First-principles data

amorphous phase of In-Ga-Zn-O with 10:1:1 cation stoichiometry, In atom (bonded to 6 O; to 5 O without the defect; 2.80 Å from the defect) at interstitial H (charge -1; as a hydroxyl; nearest metals In at 2.4 Å, In at 2.7 Å, In at 2.8 Å, Ga at 2.9 Å and In at 3.4 Å); r²SCAN (remark: such values missed their lab check, which had only other elements; a learned potential made the glass; the structure isn't a minimum in HSE06; it may ionize in a larger cell; metals trap two of the electrons, and in HSE06 such forms are almost never as stable as charge +1; includes a lasting rearrangement of the glass); ¹¹⁵In nuclear quadrupole coupling constant (C_Q): 457 MHz; η (EFG): 0.51
amorphous phase of In-Ga-Zn-O with 3:1:1 cation stoichiometry, In atom (bonded to 5 O; to 6 O without the defect; 3.93 Å from the defect) at an O vacancy holding one H (charge -1; as H on metal; the missing O was bonded to 3 In and 1 Ga; nearest metals Ga at 1.6 Å, In at 1.8 Å, In at 2.3 Å, In at 2.7 Å and In at 3.4 Å); r²SCAN (remark: such values missed their lab check, which had only other elements; a learned potential made the glass; metals trap two of the electrons, and in HSE06 such forms are almost never as stable as charge +1); ¹¹⁵In nuclear quadrupole coupling constant (C_Q): 216 MHz; η (EFG): 0.48
amorphous indium-gallium oxide (3:1 In:Ga), In atom (bonded to 6 O; 3.23 Å from the defect) at an O vacancy holding two H (charge 0; as two H on metals; the missing O was bonded to 4 In; nearest metals In at 2.2 Å, In at 2.2 Å, In at 2.2 Å, In at 2.4 Å and In at 3.7 Å); LAK on r2SCAN geometries (remark: such values missed their lab check, which had only other elements; a learned potential made the glass); ¹¹⁵In nuclear quadrupole coupling constant (C_Q): -191 MHz
amorphous In-Zn oxide (In:Zn = 5:1), In atom (bonded to 5 O at 2.07 to 2.22 Å) (the lower in coupling of 2 such), defect-free, quenched sample 7; HSE06 on r2SCAN geometries (remark: such values missed their lab check, which had only other elements; a learned potential made the glass); ¹¹⁵In nuclear quadrupole coupling constant (C_Q): 318 MHz
amorphous phase of In-Ga-Zn-O with 2:3:1 cation stoichiometry, In atom (with a share of the trapped electrons; neighbours O at 2.12, 2.19, 2.21 and 2.49 Å; nearest metal In at 2.70 Å; 3.76 Å from the defect) at interstitial H (charge -1; as a hydroxyl; nearest metals Ga at 2.4 Å, Ga at 2.5 Å, In at 2.6 Å, Ga at 2.8 Å and In at 3.2 Å); LAK on r2SCAN geometries (remark: such values missed their lab check, which had only other elements; a learned potential made the glass; the structure isn't a minimum in HSE06; metals trap two of the electrons, and in HSE06 such forms are almost never as stable as charge +1); ¹¹⁵In nuclear quadrupole coupling constant (C_Q): -307 MHz; η (EFG): 0.24
amorphous indium-gallium oxide (1:2 In:Ga), In atom (bonded to 5 O; to 6 O without the defect; 2.37 Å from the defect) at an O vacancy (charge +2; the missing O was bonded to 3 In and 1 Ga; nearest metals Ga at 2.3 Å, In at 2.3 Å, In at 2.4 Å, In at 2.7 Å and Ga at 2.9 Å); r²SCAN (remark: such values missed their lab check, which had only other elements; a learned potential made the glass); ¹¹⁵In nuclear quadrupole coupling constant (C_Q): 237 MHz; η (EFG): 0.52
amorphous indium-gallium oxide (2:1 In:Ga), In atom (bonded to 5 O; to 6 O without the defect; 2.65 Å from the defect) at an O vacancy (charge 0; the missing O was bonded to 2 In and 2 Ga; nearest metals Ga at 1.6 Å, Ga at 1.7 Å, In at 2.6 Å, In at 2.8 Å and Ga at 3.4 Å); HSE06 on r2SCAN geometries (remark: such values missed their lab check, which had only other elements; a learned potential made the glass; includes a lasting rearrangement of the glass); ¹¹⁵In nuclear quadrupole coupling constant (C_Q): 223 MHz
amorphous indium-zinc oxide (1:3 In:Zn), In atom (with a share of the trapped electrons; neighbours O at 2.14, 2.16, 2.17 and 2.22 Å; nearest metal In at 2.93 Å; 1.98 Å from the defect) at an O vacancy (charge 0; the missing O was bonded to 2 In and 1 Zn; nearest metals In at 2.0 Å, In at 2.1 Å, Zn at 2.6 Å, Zn at 2.8 Å and Zn at 3.4 Å); LAK on r2SCAN geometries (remark: such values missed their lab check, which had only other elements; a learned potential made the glass; it may ionize in a larger cell); ¹¹⁵In nuclear quadrupole coupling constant (C_Q): 161 MHz; η (EFG): 0.60